Computed values

| Crystal | System | Method | Remark | Length of the new H-Si bond in the product [Å] | Length of the new Ge-Ge bond in the product [Å] |
|---|---|---|---|---|---|
| otherwise bare Si0.5Ge0.5(001)-2×1 surface, biaxially strained by −2.0% to match the in-plane lattice of Si | reaction GeH3* → GeH2* + H* (decomposition of an adsorbed fragment; the group's H moves to a surface Si atom that is three or more bonds from its site, and its Ge atom bonds to a surface Ge atom that is two bonds from its site) at the two atoms of one dimer (Si-GeH3 and Si-H), 2.36 nm² cell | r2SCAN+rVV10 | a state with two lone dangling bonds may have a lower, spin-polarized form; one random arrangement of the alloy; the reference surface relaxed to a lower form | 1.49 | 2.53 |